Simulation summary

Within r²SCAN, an extra In atom in amorphous TaC (relaxed from the largest voids, mean over sites) (remark: this method missed its lab check; a learned potential made the glass; the glass settled further at some sites; other atoms move most in some hops; some hops don't start from their lowest state; single hops understate the barrier to diffusion) is found to have a lowest barrier for a single hop of 1.78 eV and a saddle-point energy of the lowest-barrier hop relative to bulk In of 2.96 eV. Within PBEsol on r2SCAN geometries, amorphous Pd<sub>80</sub>Si<sub>20</sub> with one added Pt atom (largest interstitial voids as initial sites, relaxed, arithmetic mean over sites) (remark: the same calculation in r2SCAN missed its lab check; a learned potential made the glass; some hops end in hardly any well; single hops understate the barrier to diffusion) is found to have a lowest barrier for a single hop of 0.90 eV. amorphous W<sub>50</sub>Si<sub>20</sub>N<sub>30</sub> with one added Hf atom (largest interstitial voids as initial sites, relaxed, arithmetic mean over sites) was studied in PBEsol on r2SCAN geometries (remark: the same calculation in r2SCAN missed its lab check; a learned potential made the glass; other atoms move most in some hops; some hops end in hardly any well; the glass settled further at some sites; some hops don't start from their lowest state; single hops understate the barrier to diffusion), where its lowest barrier for a single hop equals 1.79 eV and its saddle-point energy of the lowest-barrier hop relative to bulk Hf equals -0.07 eV. Within RPBE on r2SCAN geometries, amorphous Ru<sub>72</sub>B<sub>28</sub> with one added Sb atom (largest interstitial voids as initial sites, relaxed, arithmetic mean over sites) (remark: the same calculation in r2SCAN missed its lab check; a learned potential made the glass; other atoms move most in some hops; single hops understate the barrier to diffusion) is found to have a lowest barrier for a single hop of 1.78 eV. Within PBEsol on r2SCAN geometries, amorphous W<sub>39</sub>Si<sub>23</sub>N<sub>38</sub> with one added Li atom (largest interstitial voids as initial sites, relaxed, arithmetic mean over sites) (remark: the same calculation in r2SCAN missed its lab check; a learned potential made the glass; the glass settled further at some sites; single hops understate the barrier to diffusion) is found to have a lowest barrier for a single hop of 0.75 eV and a saddle-point energy of the lowest-barrier hop relative to bulk Li of -0.62 eV. amorphous MoN with one added Ge atom (largest interstitial voids as initial sites, relaxed, arithmetic mean over sites) was studied in PBEsol on r2SCAN geometries (remark: the same calculation in r2SCAN missed its lab check; a learned potential made the glass; single hops understate the barrier to diffusion), where its lowest barrier for a single hop equals 1.50 eV. Within RPBE on r2SCAN geometries, an extra Ta atom in amorphous Ru50Ti50 (relaxed from the largest voids, mean over sites) (remark: the same calculation in r2SCAN missed its lab check; a learned potential made the glass; single hops understate the barrier to diffusion) is found to have a lowest barrier for a single hop of 1.02 eV. amorphous W<sub>2</sub>C with one added La atom (largest interstitial voids as initial sites, relaxed, arithmetic mean over sites) was studied in RPBE on r2SCAN geometries (remark: the same calculation in r2SCAN missed its lab check; a learned potential made the glass; other atoms move most in some hops; some hops don't start from their lowest state; single hops understate the barrier to diffusion), where its lowest barrier for a single hop equals 3.25 eV and its saddle-point energy of the lowest-barrier hop relative to bulk La equals 5.65 eV. Within r²SCAN, amorphous Ta<sub>4</sub>N<sub>5</sub> with one added Hf atom (largest interstitial voids as initial sites, relaxed, arithmetic mean over sites) (remark: this method missed its lab check; a learned potential made the glass; some hops don't start from their lowest state; some hops end in hardly any well; single hops understate the barrier to diffusion) is found to have a lowest barrier for a single hop of 1.87 eV.